First-principles data

## Ta3Al2C (P4_132), Si_Al, 1 in 8
N12 results
remark: doubtful
substitution energy: -0.06 eV

## Ta3WS6Se2 (Imm2), Se_S (q = 0) (next to 2 Ta and 1 W), 24-atom cell
LDA results
DOS within ~0.4 eV of E_F: 0.532 states/eV per atom

## CsKCl2F2 (I4mm), V_Cl (q = 0) (5-fold site), 30-atom cell
HISS results
theoretical energy separation between the highest filled and lowest empty states: 4.017 eV
total magnetic moment per cell: 1 Bohr magnetons
largest on-site spin moment: 0.566 Bohr magnetons

## Ba2Ga3Si (P-6m2), Ba_i (q = 0), 24-atom cell
MS2 results
DOS within ~0.4 eV of E_F: 0.454 states/eV per atom